Compound	Space group	System	Theory	Calculated band-gap energy [eV]	measured
rock-salt ZnO	Fm-3m, No. 225	-	DFT-HSE06	2.67	ZnO (adamantine, P63mc): band gap = 3.3 eV (300 K)
tetragonal Co2ZrSi2	I4/mmm, No. 139	at 10 GPa	DFT (LDA)	0.00	-
tetragonal Co2HfSi2	I4/mmm, No. 139	-	DFT-r2SCAN	0.00	-
zinc-blende ZnTe	-	-	DFT-PBEsol	1.24	band gap = 2.25 eV (sphalerite, at Γ)
sphalerite (ZnS)	-	at 9 GPa	PBEsol+D3	2.95	ZnS (cubic, F-43m) at ambient pressure: band gap = 3.68 eV (298 K)
trigonal CaMg2As2	P-3m1, No. 164	-	HSE06@PBE	1.93	-
orthorhombic ordered Ge0.25Si0.75	Fmm2, No. 42	uniaxial [100] strain of +1%	RPBE	0.21	-
cubic diamond (C)	-	-	GW (G0W0@PBEsol)	5.41	band gap = 5.6 eV (diamond, 300 K)